orthorhombic CaZnO2 (Pnma, #62)
functional: DFT (r2SCAN)
cell volume per atom: 12 Å3/atom

orthorhombic zinc tin nitride (Pna2_1, #33)
functional: r²SCANh
cell volume per atom: 13 Å3/atom

tetragonal ScZr2Bi (I-4, #82)
functional: r²SCAN+rVV10
cell volume per atom: 24 Å3/atom

cubic TiTc2Sb (Fm-3m, #225)
functional: DFT (PBEsol)
cell volume per atom: 15 Å3/atom